Computed values

Crystal; Theory; Remark; Result
amorphous Hf62Nb38 oxide; r2SCAN; a learned potential made the glass; static dielectric constant 20.3
amorphous Zr61Ta26La13 oxide; r2SCAN+rVV10; a learned potential made the glass; "density 6.386 g/cm³; Young's modulus 112 GPa; mean coordination of the cations 6.46; mean bond length 2.152 Å; formation energy -3.51 eV/atom"
amorphous In39Sn38Ga23 oxide; r2SCAN+rVV10; a learned potential made the glass; "density 6.485 g/cm³; Young's modulus 116 GPa; mean coordination of the cations 5.56; mean bond length 2.073 Å; formation energy -1.82 eV/atom"
amorphous Si70Mg30 oxynitride with 44% N; r2SCAN+rVV10; a learned potential made the glass; "density 2.884 g/cm³; Young's modulus 164 GPa; mean coordination of the cations 4.26; mean bond length 1.829 Å; formation energy -2.10 eV/atom"
amorphous Ti85Zr15 oxide; r2SCAN+rVV10; a learned potential made the glass; "density 4.223 g/cm³; Young's modulus 124 GPa; mean coordination of the cations 5.88; mean bond length 1.983 Å; formation energy -3.35 eV/atom"
amorphous Ti72Ta28 oxide; r2SCAN; a learned potential made the glass; static dielectric constant 29.4
a-SiZrOxNy (Si:Zr = 86:14, O:N = 93:7); r2SCAN; a learned potential made the glass; static dielectric constant 5.31
a-Sn0.13Ge0.05Sb0.06Se0.76; r2SCAN; a learned potential made the glass; static dielectric constant 13.4
a-Ti0.47Ba0.21Zr0.18Nb0.14O1.86; r2SCAN+rVV10; a learned potential made the glass; "density 4.732 g/cm³; Young's modulus 90.1 GPa; mean coordination of the cations 6.39; mean bond length 2.241 Å; formation energy -3.36 eV/atom"
amorphous Sb49S41Se10; r2SCAN; a learned potential made the glass; static dielectric constant 26.1
a-Sn0.8Zn0.2O1.8; r2SCAN+rVV10; a learned potential made the glass; "density 6.489 g/cm³; Young's modulus 120 GPa; mean coordination of the cations 5.61; mean bond length 2.058 Å; formation energy -1.72 eV/atom"
a-In0.38Sn0.24Al0.21Si0.17O1.705; r2SCAN; a learned potential made the glass; static dielectric constant 11.2
a-Ga0.1Ge0.06S0.84; a learned potential; -; "density 2.344 g/cm³; number density 36.90 atoms/nm³; mean coordination 2.35"
a-In0.55Sn0.27Ga0.1Zn0.08O1.595; r2SCAN with HSE06's shift; a learned potential made the glass; refractive index at 633 nm 2.084
amorphous Si53Zr24Ca16B7 oxide; r2SCAN with HSE06's shift; a learned potential made the glass; "calculated Tauc gap 5.80 eV; refractive index at 633 nm 1.686"
a-As0.22Se0.57S0.21; r2SCAN with HSE06's shift; a learned potential made the glass; refractive index at 1550 nm 2.613
a-Ta0.52Ga0.26Ti0.22O2.13; r2SCAN; a learned potential made the glass; static dielectric constant 17.6
amorphous Sb39Se49Te12; r2SCAN+rVV10; a learned potential made the glass; "density 5.338 g/cm³; Young's modulus 18.3 GPa; mean bond length 2.688 Å; formation energy -0.150 eV/atom"
a-Ge0.18Si0.11As0.27Se0.44; r2SCAN+D3; a learned potential made the glass; formation energy -0.124 eV/atom
amorphous B49Si18H17C16 at 2.239 g/cm³; r2SCAN with HSE06's shift; "a learned potential made the glass; this method failed a lab check: refractive index"; refractive index at 633 nm 3.199
a-Ti0.35W0.27Ta0.24Nb0.14O2.46; r2SCAN; a learned potential made the glass; static dielectric constant 19.3
a-Hf0.67Ta0.33O2.165; r2SCAN with HSE06's shift; a learned potential made the glass; "calculated Tauc gap 4.86 eV; refractive index at 633 nm 2.114"
a-Ge0.13Sb0.16S0.71; r2SCAN+rVV10; a learned potential made the glass; "density 3.164 g/cm³; Young's modulus 16.9 GPa; mean coordination 2.47; mean bond length 2.317 Å; formation energy -0.167 eV/atom"
amorphous Mo55Ni17Ti17Co11; r2SCAN; a learned potential made the glass; "density 8.841 g/cm³; mean coordination 12.6; mean bond length 2.765 Å; formation energy 0.128 eV/atom"